We ran TASK on Mg2SnGeN4 (space group Pc) and found that its calculated TASK lowest direct band gap minus fundamental band gap is 0.00 eV.